DFT results

bare Ge(100) in the p(2×2) buckled-dimer reconstruction, surface Ge atom (bonded to 3 Ge, and to N of the adsorbate; 0.6 Å below the adsorbate-free surface's top heavy atom; one of 2 alike) beside intact adsorbed SiH(NMe2)3, coverage 0.78 per nm² by r2SCAN+rVV10 -> shortest Ge-Ge bond distance 2.44 Å, maximum bond distance r$_{max}$(Ge–Ge) 2.56 Å, Ge–N bond length to the adsorbate 2.19 Å